Sn₂IrCoLa₆ (C2/m) by r2SCAN meta-GGA => formation energy -0.6 eV/atom
InCuY (P6̄2m) by r2SCAN meta-GGA => formation energy -0.5 eV/atom
KHg2F8 (P-1) by r2SCAN meta-GGA => formation energy -1.5 eV/atom
GaZnIrSc (F4̄3m) by r2SCAN meta-GGA => formation energy -0.7 eV/atom
Zn₂Ag₅Sr (Immm) by r2SCAN meta-GGA => formation energy -0.1 eV/atom
C₁₄H₁₀N₂O₂ (P1̄) by r²SCAN+rVV10 => formation energy -0.1 eV/atom
PbPdLi₂ (F4̄3m) by r2SCAN meta-GGA => formation energy -0.5 eV/atom
Pt₂Fe₃ (Fdd2) by r2SCAN meta-GGA => formation energy -0.2 eV/atom
MnLaN₂ (P1) by r2SCAN meta-GGA => formation energy -1.1 eV/atom
Au₂Ag₂Ba (I4/mmm) by r2SCAN meta-GGA => formation energy -0.4 eV/atom
CaPd (Pnma) by r2SCAN meta-GGA => formation energy -0.7 eV/atom
TaCuGa (Amm2) by r2SCAN meta-GGA => formation energy -0.2 eV/atom
IrNi₅Fe₆ (Cmmm) by r2SCAN meta-GGA => formation energy -0.1 eV/atom
KRbTeSe₄ (Cm) by r²SCAN+rVV10 => formation energy -0.7 eV/atom
Zn₂AuPd₂ (P4/mbm) by r2SCAN meta-GGA => formation energy -0.4 eV/atom
Y2GaSi2 (Immm) by r2SCAN meta-GGA => formation energy -0.8 eV/atom
PtMoVTi (F4̄3m) by r2SCAN meta-GGA => formation energy -0.5 eV/atom
Mn₄Zr₄Si₇ (I4/mmm) by r2SCAN meta-GGA => formation energy -0.7 eV/atom
Mg₄YLa₁₅ (P4/mmm) by r2SCAN meta-GGA => formation energy 0.0 eV/atom
YbCaCs₂P₂ (P4̄m2) by r²SCAN+rVV10 => formation energy -1.0 eV/atom
InZn₃Pd₆ (P2₁/m) by r2SCAN meta-GGA => formation energy -0.5 eV/atom
CsSbCl4 (C2/m) by r²SCAN+rVV10 => formation energy -1.6 eV/atom
Er₅B₂O₆F₉ (C2/c) by r2SCAN meta-GGA => formation energy -4.0 eV/atom
YBr₂F (Immm) by r²SCAN+rVV10 => formation energy -2.9 eV/atom